Computed values

tetragonal As2TeO8 in P41
functional: HSE06
calculated band gap: 3.48 eV

Sb2Se3 in C2/m
functional: HSE06
calculated band gap: 0.83 eV
lab value: Sb2Se3 (phase not stated): band gap 1.2 eV (direct, approximate)